rev-vdW-DF2 predicts that SiHBr2 adsorbed on Si-terminated ZrSi2(021) (axes c < a < b) has a shortest bond from adsorbate Si to surface Si of 2.31 Å, a shortest bond from adsorbate Si to surface Zr of 2.98 Å, a shortest bond from adsorbate H to surface Zr of 2.15 Å, a Br-Si bond length within the adsorbate of 2.23 Å and a Si-H bond length within the adsorbate of 1.56 Å.

rev-vdW-DF2 gives SiH₂I adsorbed on a NiSi(111) surface terminated by nickel and silicon and already carrying 1.9 cyclopentadienyl ligands per square nanometer (lateral cell area: 1.54 nm²) a shortest bond from adsorbate Si to surface Si of 2.35 Å, a Si-H bond length within the adsorbate of 1.50 Å and a Si-I bond length within the adsorbate of 2.51 Å.

rev-vdW-DF2 predicts that SiFCH3 adsorbed on Si-terminated TaSi2(10-12) has a shortest bond from adsorbate Si to surface Si of 2.40 Å, a shortest bond from adsorbate Si to surface Ta of 2.58 Å, a C-H bond length within the adsorbate of 1.10 Å, a C-Si bond length within the adsorbate of 1.87 Å and a Si-F bond length within the adsorbate of 1.63 Å.

rev-vdW-DF2 gives SiH adsorbed on Si-terminated hexagonal MoSi2(10-11) a shortest bond from adsorbate Si to surface Si of 2.44 Å, a shortest bond from adsorbate Si to surface Mo of 2.59 Å and a Si-H bond length within the adsorbate of 1.50 Å.

rev-vdW-DF2 gives SiCl2SiCl3 adsorbed on Si-terminated C49-TiSi2(021) (axes a < c < b) a shortest bond from adsorbate Si to surface Si of 2.36 Å, a longest Cl-Si bond length within the adsorbate of 2.09 Å and a Si-Si bond length within the adsorbate of 2.37 Å.

rev-vdW-DF2 predicts that Si2 adsorbed on Si-terminated Mo3Si(110) has a shortest bond from adsorbate Si to surface Si of 2.46 Å, a shortest bond from adsorbate Si to surface Mo of 2.51 Å and a Si-Si bond length within the adsorbate of 2.52 Å.

rev-vdW-DF2 gives SiH₄ adsorbed on the Si-terminated NbSi₂(10-12) surface (remark: some starts fell apart, so it may be short-lived) a shortest bond from adsorbate Si to surface Si of 2.70 Å, a shortest bond from adsorbate Si to surface Nb of 2.71 Å, a shortest bond from adsorbate H to surface Nb of 1.90 Å and a longest Si-H bond length within the adsorbate of 1.71 Å.

rev-vdW-DF2 predicts that SiH₃SiH₂SiH₂ on tetragonal WSi₂(112) with Si termination has a shortest bond from adsorbate Si to surface Si of 2.35 Å, a Si-H bond length within the adsorbate of 1.50 Å and a Si-Si bond length within the adsorbate of 2.35 Å.

rev-vdW-DF2 predicts that SiF₂CH₃ adsorbed on the Si-terminated NiSi₂(111) surface has a shortest bond from adsorbate Si to surface Si of 2.35 Å, a C-H bond length within the adsorbate of 1.10 Å, a C-Si bond length within the adsorbate of 1.85 Å and a Si-F bond length within the adsorbate of 1.61 Å.

rev-vdW-DF2 gives SiBr₂I adsorbed on the Si-terminated Mo₅Si₃(110) surface a shortest bond from adsorbate Si to surface Si of 2.52 Å, a shortest bond from adsorbate Br to surface Mo of 2.64 Å, a shortest bond from adsorbate I to surface Mo of 2.81 Å, a longest Br-Si bond length within the adsorbate of 2.71 Å and a Si-I bond length within the adsorbate of 2.90 Å.

rev-vdW-DF2 gives atomic Si adsorbed on Co/Si-terminated CoSi(100) precovered with 14.1 Si per nm² (lateral cell area: 1.56 nm²) (remark: an adsorbed state may be short-lived) a shortest bond from adsorbate Si to surface Si of 2.35 Å.

rev-vdW-DF2 predicts that SiHI/PtSi(011), Si-terminated, axes b < a < c has a shortest bond from adsorbate Si to surface Si of 2.44 Å, a shortest bond from adsorbate Si to surface Pt of 2.48 Å, a Si-H bond length within the adsorbate of 1.50 Å and a Si-I bond length within the adsorbate of 2.53 Å.

rev-vdW-DF2 predicts that SiH3SiH2 adsorbed on Si-terminated HfSi(210) (axes b < c < a) has a shortest bond from adsorbate Si to surface Si of 2.37 Å, a shortest bond from adsorbate Si to surface Hf of 2.69 Å, a shortest bond from adsorbate H to surface Hf of 2.00 Å, a longest Si-H bond length within the adsorbate of 1.64 Å and a Si-Si bond length within the adsorbate of 2.59 Å.